1. Ir2NiGe4, (001)-cut slab, ~11 Å thick, indexed on the ordered crystal's axes, outermost Ir replaced by Ru: PBEsol work function φ 4.49 eV
2. (100)-oriented FePdNi4 surface (C2/m), 11.3 Å thick layer: HSEsol calculated band-gap energy 0.00 eV
3. Co4In3Sn4Pb (Amm2): r2SCAN density of states N(E) averaged over approximately E_F ± 0.4 eV 0.689 states/eV per atom, formation energy referenced to the P4/mbm phases of CoInSn and CoSnPb 6.050 meV/atom
4. (11-20)-oriented ordered W0.5Mo0.5AlN2 surface (P3m1), 6.0 Å thick layer: TASK EA 2.92 eV
5. MoRuAl (I4mm), Hg substituting for Al, 1 in 9: r2SCAN density of states N(E) averaged over approximately E_F ± 0.4 eV 0.519 states/eV per atom
6. LiCaBi (Pnma): MACE-MPA-0 (machine-learned potential) cell volume per atom 26.3 Å3/atom
7. (100)-oriented NaCa3Bi2H surface (Immm), 9.2 Å thick layer: HISS+SOC (remark: doubtful: it includes the strain energy of another functional's geometry) γ_surf 0.81 J/m2
8. (10-10)-oriented In3Ga4Ge2 surface (P-62m), 12.5 Å thick layer: r2SCAN density of states N(E) averaged over approximately E_F ± 0.2 eV 0.392 states/eV per atom
9. Au10Zn2Bi (P-1), neutral Zn vacancy, 26-atom cell: HSE06 density of states N(E) averaged over approximately E_F ± 0.4 eV 0.301 states/eV per atom
10. In7GaGeP7 (P1), far pair: HSE06 (remark: doubtful) M_tot per cell 0.500 μ_B, largest atomic spin magnetic moment 0.076 μ_B
11. (010)-oriented SnSi8C surface (Cm), 3.7 Å thick layer: HISS ionisation energy 5.68 eV
12. (010)-oriented Ti2PtAl3 surface (Cmmm), 12.0 Å thick layer: r2SCAN work function φ 4.11 eV
13. CuBiMo2O8 (P1): r2SCAN lattice parameter a 4.985 Å, unit-cell parameter b 6.056 Å, unit-cell edge length c 6.143 Å
14. ordered Hf0.5Zr0.5Ag, (110)-cut slab, thickness ~7 Å, Nb replacing the outermost Zr atoms: r2SCAN work function φ 4.15 eV
15. KCuO2 (potassium cuprate(III)) (Cmcm), (100) face, 8.9 Å thick layer: r2SCAN+D3(BJ)-ATM ionisation energy 3.70 eV
16. (110)-oriented double perovskite Ba2CdTeO6 surface, 11.8 Å thick layer: r2SCAN+D3(BJ)-ATM EA 4.45 eV